optB88-vdW gives ruthenium replacing tin (RuSn) in stannite Cu2HgSnSe4 [I-42m] (1/5 substitution) (remark: doubtful) a net spin magnetic moment per cell of 0.245 μB and a largest local spin magnetic moment μ_spin of 0.085 μB.
r2SCAN gives palladium replacing bismuth (PdBi) (site 2 of 2) in SrBi2O4 [C2/m] (Pd doping level: 25%) a net spin magnetic moment per cell of 1 μB and a largest local spin magnetic moment μ_spin of 0.376 μB.